PdPtH6 (palladium platinum hydride) in #148, -0.8% biaxial strain in the (10-10) plane by SevenNet-l3i5 (machine-learned potential) → elastic strain energy 0.075 meV atom⁻¹, ⟨σ∥⟩ (tension positive) -0.252 GPa
intermetallic Pd2In3 in #164, +2.4% uniaxial strain along [0001], other dimensions held by BLYP → theoretical VBM–CBM gap 0.0 eV
Sr2PtCoSi2 in P-4m2 by AM05 → theoretical VBM–CBM gap 0.0 eV
Rb4PdPtSe4 (rubidium palladium platinum selenide) in #12 by GGA-PBEsol → ΔEf -0.9 eV atom⁻¹
Na2AgAuSe2 (sodium silver gold selenide) in #187 by HSE → D(E) averaged from about 0.2 eV below to about 0.2 eV above EF 0.026 states/eV per atom
Al3As2Sb in #186 by PET-OMat-S (machine-learned potential) → ΔEf -0.3 eV atom⁻¹
Zr2Cu3Si in R-3m, on the lattice of Zr2Rh3Si by r²SCAN → average nearest-neighbor distance ⟨dNN⟩ 2.606 angstrom, average distance from the Cu site to its 12 nearest neighbors 2.790 angstrom
WMoO6 in R3m, +1% uniaxial strain along [0001] by HSE → avg. transverse strain εT -0.283 %
CaCuF6 (calcium copper fluoride) in #148 by PBEsol+SOC → max. atomic spin moment ms 0.488 Bohr magnetons, largest single-atom μ_orb (magnitude) 0.033 Bohr magnetons
KLaSi2O6 in Fm-3m by MACE-MPA-0 (machine-learned potential) (remark: without LO-TO splitting) → ω_max(Γ) 792 cm^-1
Rb2AlH5 (rubidium aluminum hydride) in #123 by AFQMC → energy of cohesion 2.423 eV atom⁻¹
SiSn in #166 by GGA-PBEsol → lowest zone-center optical phonon frequency (negative if imaginary) 43.87 cm^-1